Calculated properties

[HSE06] monoclinic hafnium dioxide (P21/c, no. 14), Si_{Hf}–Nb_{Hf}, total magnetic moment 1 μB for q = 0 and 2 μB for q = -1, metastable configuration at q = 0 (remark: such barriers missed their lab check, and real ones can be far lower): classical capture barrier from the configuration-coordinate curves (electron capture at charge 0) = 0.08 eV, Marcus capture barrier (electron capture at charge 0) = 0.07 eV
[DD-r2SCAN] zinc-blende gallium(III) arsenide, Rh_{Ga} center, N↑ − N↓ equivalent to 0 μB at q = +2 and 1 μB at q = +1 (remark: from an extrapolated curve; such barriers missed their lab check, and real ones can be far lower): classical capture barrier from the configuration-coordinate curves (electron capture at charge +2) = 2.17 eV